First-principles data

Q: What does r2SCAN+rVV10 give for BaCrF8 (P-1)?
A: The mass per unit volume is 4.36 g/cm3, the decomposition energy (negative if stable) is 18 meV per atom and the crystal binding energy relative to isolated atoms is 4.08 eV/atom.

Task: estimate the r2SCAN+rVV10 result for ThSiH (Cmcm, No. 63).
Answer: mass per unit volume 8.74 g/cm3, crystal binding energy relative to isolated atoms 5.22 eV/atom and total DOS at the Fermi energy 0.425 per eV per atom

Q: What does r2SCAN+rVV10 give for Rb$_2$Te$_7$ (P4/m, No. 83)?
A: The mass per unit volume is 4.62 g/cm3, the decomposition energy (negative if stable) is 130 meV per atom, the crystal binding energy relative to isolated atoms is 2.50 eV/atom and the total DOS at the Fermi energy is 0.55 per eV per atom.

Q: What does DFT-r2SCAN give for GaBa$_2$Si$_3$ (P3m1, No. 156)?
A: The mass per unit volume is 4.56 g/cm3, the decomposition energy (negative if stable) is 17 meV per atom, the crystal binding energy relative to isolated atoms is 3.97 eV/atom and the total DOS at the Fermi energy is 0.30 per eV per atom.

Task: estimate the DFT-r2SCAN result for Co$_2$LaH$_6$ (P6/mmm, No. 191) (no spin).
Answer: mass per unit volume 5.84 g/cm3, crystal binding energy relative to isolated atoms 3.34 eV/atom and total DOS at the Fermi energy 1.258 per eV per atom

Task: estimate the DFT-r2SCAN result for AlBeRe$_2$Si$_2$ (P4mm, No. 99).
Answer: mass per unit volume 10.15 g/cm3, crystal binding energy relative to isolated atoms 5.64 eV/atom and total DOS at the Fermi energy 0.573 per eV per atom

Q: What does DFT-r2SCAN give for Ni$_4$MoTa$_3$Si$_4$ (Pm, No. 6)?
A: The mass per unit volume is 10.43 g/cm3, the decomposition energy (negative if stable) is -1 meV per atom, the crystal binding energy relative to isolated atoms is 6.23 eV/atom and the total DOS at the Fermi energy is 0.49 per eV per atom.

Task: estimate the DFT-PBEsol result for Ti$_4$Li$_2$N$_5$ (P$\bar{3}$m1, No. 164).
Answer: mass per unit volume 4.63 g/cm3 and total DOS at the Fermi energy 0.30 per eV per atom

Task: estimate the DFT-r2SCAN result for L12 Tl$_3$Yb.
Answer: mass per unit volume 12.06 g/cm3, decomposition energy (negative if stable) -17 meV per atom, crystal binding energy relative to isolated atoms 2.36 eV/atom and total DOS at the Fermi energy 0.65 per eV per atom

Q: What does DFT-r2SCAN give for WRb$_2$O$_4$ (C2/m, No. 12)?
A: The mass per unit volume is 4.86 g/cm3, the decomposition energy (negative if stable) is -122 meV per atom and the crystal binding energy relative to isolated atoms is 5.34 eV/atom.

Task: estimate the vdW-DF-cx result for SiS2 (P21/c).
Answer: mass per unit volume 2.26 g/cm3 and decomposition energy (negative if stable) -416 meV per atom
Experiment gives SiS2 (Ibam) a density of 2020 kg/m³ (298 K).

Task: estimate the r2SCAN+rVV10 result for Ca2CeO2F4 (P-3m1).
Answer: mass per unit volume 4.57 g/cm3, decomposition energy (negative if stable) 41 meV per atom and crystal binding energy relative to isolated atoms 6.08 eV/atom

Task: estimate the DFT-r2SCAN result for CoTc$_6$Ge (P$\bar{6}$m2, No. 187).
Answer: mass per unit volume 10.98 g/cm3, decomposition energy (negative if stable) 61 meV per atom, crystal binding energy relative to isolated atoms 5.77 eV/atom and total DOS at the Fermi energy 0.73 per eV per atom

Q: What does DFT-r2SCAN give for LaGaSi (P-6m2)?
A: The mass per unit volume is 5.83 g/cm3, the decomposition energy (negative if stable) is 13 meV per atom, the crystal binding energy relative to isolated atoms is 4.61 eV/atom and the total DOS at the Fermi energy is 0.24 per eV per atom.

Q: What does DFT-r2SCAN give for ZrGe (Fm$\bar{3}$m, No. 225)?
A: The mass per unit volume is 6.65 g/cm3, the crystal binding energy relative to isolated atoms is 5.63 eV/atom and the total DOS at the Fermi energy is 0.20 per eV per atom.

Task: estimate the DFT-r2SCAN result for AlLuF$_6$ (P2$_1$/m, No. 11).
Answer: mass per unit volume 5.99 g/cm3, decomposition energy (negative if stable) 62 meV per atom and crystal binding energy relative to isolated atoms 5.72 eV/atom

Q: What does DFT-r2SCAN give for AlB2-type UB$_2$?
A: The mass per unit volume is 12.90 g/cm3, the crystal binding energy relative to isolated atoms is 6.55 eV/atom and the total DOS at the Fermi energy is 0.656 per eV per atom.
As measured, it has a density of 12.7 g/cm³ (298 K) and a cohesive energy of 430.3 kcal/mol, or 6.22 eV per atom (derived from formation enthalpy at 298 K).

Task: estimate the r2SCAN+rVV10 result for CuAsTe (Pnma).
Answer: mass per unit volume 6.06 g/cm3, crystal binding energy relative to isolated atoms 3.28 eV/atom and total DOS at the Fermi energy 0.184 per eV per atom

Task: estimate the r2SCAN+D4 result for GeWO$_4$ (C2/c, No. 15).
Answer: mass per unit volume 6.99 g/cm3, decomposition energy (negative if stable) 88 meV per atom and total DOS at the Fermi energy 0.03 per eV per atom

Q: What does DFT-r2SCAN give for AlAc$_3$LiS$_7$ (P6$_3$, No. 173)?
A: The mass per unit volume is 5.32 g/cm3, the decomposition energy (negative if stable) is 59 meV per atom, the crystal binding energy relative to isolated atoms is 5.07 eV/atom and the total DOS at the Fermi energy is 0.59 per eV per atom.

Task: estimate the DFT-r2SCAN result for AlAgS$_2$ (P3m1, No. 156).
Answer: mass per unit volume 4.50 g/cm3, decomposition energy (negative if stable) 74 meV per atom and crystal binding energy relative to isolated atoms 3.93 eV/atom
In the lab, AlAgS2 (chalcopyrite, I-42d) shows a density of 3.94 g/cm³.

Q: What does DFT-r2SCAN give for TlC2O2 (C2/m)?
A: The mass per unit volume is 5.14 g/cm3, the decomposition energy (negative if stable) is 279 meV per atom and the crystal binding energy relative to isolated atoms is 5.26 eV/atom.

Q: What does DFT-r2SCAN give for AlAuZn$_2$Se$_4$ (I$\bar{4}$, No. 82)?
A: The mass per unit volume is 5.93 g/cm3, the decomposition energy (negative if stable) is 72 meV per atom and the crystal binding energy relative to isolated atoms is 3.21 eV/atom.

Task: estimate the DFT-r2SCAN result for BePt (Pm$\bar{3}$m, No. 221).
Answer: mass per unit volume 14.96 g/cm3, decomposition energy (negative if stable) -23 meV per atom, crystal binding energy relative to isolated atoms 5.50 eV/atom and total DOS at the Fermi energy 0.41 per eV per atom

Q: What does DFT-r2SCAN give for SnMg$_2$S$_4$ (Cmmm, No. 65)?
A: The mass per unit volume is 3.42 g/cm3, the decomposition energy (negative if stable) is -5 meV per atom and the crystal binding energy relative to isolated atoms is 3.82 eV/atom.
When SnMg2S4 (orthorhombic, Pnma) is measured, the density is 3.237 g/cm³ (single crystal, calculated from X-ray cell).

Task: estimate the DFT-r2SCAN result for V$_3$Nb$_2$Rb$_3$O$_{14}$ (P31m, No. 157).
Answer: mass per unit volume 3.68 g/cm3, decomposition energy (negative if stable) 81 meV per atom and crystal binding energy relative to isolated atoms 5.71 eV/atom

Q: What does r2SCAN+rVV10 give for Sc$_3$CoAg$_4$O$_8$ (R$\bar{3}$m, No. 166)?
A: The mass per unit volume is 6.08 g/cm3, the decomposition energy (negative if stable) is 53 meV per atom and the crystal binding energy relative to isolated atoms is 5.42 eV/atom.

Q: What does DFT-r2SCAN give for KTlO2 (R-3m)?
A: The mass per unit volume is 7.28 g/cm3, the decomposition energy (negative if stable) is -131 meV per atom and the crystal binding energy relative to isolated atoms is 3.34 eV/atom.

Task: estimate the DFT-r2SCAN result for scheelite-type ScVO4 (I41/a).
Answer: mass per unit volume 4.25 g/cm3, decomposition energy (negative if stable) 24 meV per atom and crystal binding energy relative to isolated atoms 6.46 eV/atom
Experiment gives ScVO4 (I41/amd) a density of 3600 kg/m³.

Task: estimate the DFT-r2SCAN result for NaInGe2O6 (C2/c).
Answer: mass per unit volume 5.01 g/cm3, decomposition energy (negative if stable) -18 meV per atom and crystal binding energy relative to isolated atoms 4.74 eV/atom

Task: estimate the DFT-r2SCAN result for CaLiGe (Pnma, No. 62).
Answer: mass per unit volume 3.08 g/cm3, decomposition energy (negative if stable) 70 meV per atom, crystal binding energy relative to isolated atoms 3.04 eV/atom and total DOS at the Fermi energy 0.58 per eV per atom

Q: What does DFT-r2SCAN give for CsLuMo2O8 (P-3m1)?
A: The mass per unit volume is 4.16 g/cm3, the decomposition energy (negative if stable) is 8 meV per atom and the crystal binding energy relative to isolated atoms is 5.87 eV/atom.